First-principles data

At the r2SCAN+U level, Mg₃₅Mn₄GeO₄₀ (space group Cm) shows a computed band-gap energy (incl. SOC) of 3.37 eV.